Calculated properties

Crystal & Space group & Method & Density [g/cm³] & Energy above competing phases [meV/atom] & Cohesive energy [eV/atom] \\
\hline
La3O4 & P-3m1 & r2SCAN & 6.19 & 22 & 6.79 \\